Calculated properties

Crystal & Symmetry & experiment & Method & Spin contribution to the Fe magnetic moment [μB] \\
\hline
inverse spinel iron orthotitanate & Imma, no. 74 & Fe2TiO4 (phase not stated): ordered moment = 4.2 μB (for Fe, 4.2 K) & r2SCAN+U & 3.41 \\